DFT results

Formula  Space group  Method  Remark  Result
NiCoP  F-43m, No. 216  r2SCAN  -  formation energy per atom -0.51 eV/atom
niggliite (SnPt)  -  r2SCAN  metallic, and in good metals electrons carry most of the heat  carrier thermal conductivity at 300 K according to the Wiedemann–Franz law 96 W/m-K; ratio of bulk modulus to shear modulus 3.03; longitudinal wave velocity 4.04 km/s; shear-wave speed c_s 1.94 km/s; Debye velocity 2.18 km/s; Debye temperature θ_D 238 K; minimum lattice contribution to the thermal conductivity 0.59 W/m-K
Ru3Ta2Ge  P4/mmm, No. 123  r2SCAN  -  Ge 4p electron count per atom (filled states) 2.7; normalized first moment of the occupied Ge 4p projected density of states about E_F -5.01 eV
Ce2ICl5  Pm  r2SCAN+U  -  magnetic polarization J 0.10 T
C15H18O2  P-1, No. 2  r2SCAN+rVV10  -  distance to the convex hull 145 meV/atom; cohesive energy 4.83 eV/atom; density ρ 1.22 g/cc
CaMg2  I4/mmm  r2SCAN  -  mean Bader atomic volume of calcium 18.1 Å3; mean Bader atomic volume of magnesium 33.2 Å3
SnPdSr  P2_1/c, No. 14  r2SCAN  -  ε_1 at 633 nm -4.7; imaginary permittivity ε″ at 633 nm 18
WO3N2H4  P3221  r2SCAN+U+rVV10  -  pressure derivative of the band gap -33.0 meV/GPa; calculated volume deformation potential of the band gap a_V 1.26 eV; calculated dE_g^dir/d ln V 0.90 eV; incompressibility K 38.2 GPa
CeSbS  P4/nmm  r2SCAN+rVV10  -  magnetization M 0.00 μB per atom
InIr2Ti6  C2/m, No. 12  r2SCAN  -  density of states at the Fermi energy 0.69 per eV per atom
MnPd7As2Te2  I4/mmm  r2SCAN  -  manganese site moment 4.22 Bohr magnetons
Au4Pd4Ba3  I-43m, No. 217  r2SCAN  -  bandgap calculated with spin–orbit coupling (SOC) 0.00 eV